Calculations on ordered InP0.4As0.6 in I-4m2 with DFT-r2SCAN yield a volume per atom of 27.4 Å3/atom.
With DFT-PBEsol, we obtain for Hg3Zn2STe4 in Cm an isotropic shear modulus μ (Hill approximation) of 17.80 GPa, an isotropic Young's modulus in the Voigt–Reuss–Hill (VRH) scheme of 47.44 GPa, a νH of 0.333, a longitudinal sound speed in the polycrystalline material of 3.156 km/s, a polycrystalline transverse sound velocity of 1.580 km/s and a θD from the mean sound velocity of 170.4 K.